{"formula": "trigonal TlLaTeSe", "sg": "P3m1", "xc": "DFT-r2SCAN", "theoretical least direct gap [eV]": 2.15}